Calculated properties

Formula & Symmetry & System & Method & Remark & Result \\
\hline
gaseous IrHCpBr(CO) & - & - & ωB97X-D3(BJ) & - & dipole moment 5.93 D \\
cubic Fe & Im$\bar{3}$m & decohesion at a (100) layer of arsenic atoms substituting for iron, 3.22 As per nm² or 1 per 4 primitive cells of the plane, neutral cell, cut between atomic planes 1.39 Å apart & RPBE on rescaled PBEsol geometries & the same calculation in PBEsol missed its lab check & change in the relaxed work of separation per As atom (its segregation energy from the crystal to the new surface, negative if it embrittles) -1.57 eV; relative change in the relaxed work of separation (from the pure crystal's) -17.5 % \\
SiH$_{4}$ on CoSi$_{2}$(111), Si-terminated, precovered with iPr-dad (0.7 nm⁻²) & - & 1.49 nm² cell, iPr-dad: 1,4-diisopropyl-1,4-diazabutadiene & rev-vdW-DF2 & this method missed its lab check on clean surfaces; the clean surface's cell may differ in width & change in adsorption energy from the clean surface (positive if weaker) -0.06 eV \\
B-Nb$_{2}$O$_{5}$ & C2/c & interstitial Ni atom & r2SCAN with HSE06 band edges & a lower state may be missing; less sure for a partly filled d or f shell; a charge may not be stable; the host's gap is unsure & transition level above valence band (+1/0) 3.77 eV; transition level below conduction band (+1/0) 0.29 eV \\